Compound & System & Functional & Remark & Ground-state QTAIM charge of Si [e] & Bader atomic charge q(Si) in the core-hole final state, hole charge counted [e] \\
\hline
Si(100)-(2×1), with one NH2 and one H on each dimer, and every NH2 on the same side of the row & surface Si atom (bonded to N and 2 Si, and to O of the adsorbate; 1.5 Å below the adsorbate-free surface's top heavy atom) beside reacted acetic acid (inserted into a surface Si-Si bond), coverage 0.85 per nm² & r2SCAN on r2SCAN+rVV10 geometries & other products may be lower & 1.65 & 0.80 \\